DFT results

Task: estimate the r²SCAN result for V3CP (Pnma).
Answer: energy of formation -0.75 eV/atom

Q: What does r²SCAN give for a (0001)-oriented surface of trigonal chromium(III) telluride (P$\bar{3}$1c)?
A: The surface energy is 0.43 J/m2.

Q: What does r²SCAN give for hexagonal ThNi$_{2}$ (P6/mmm)?
A: The net moment is 0.00 μB/atom.

Task: estimate the r²SCAN result for tetragonal CaSiAs$_{2}$ (I$\bar{4}$2d).
Answer: energy of formation -0.70 eV/atom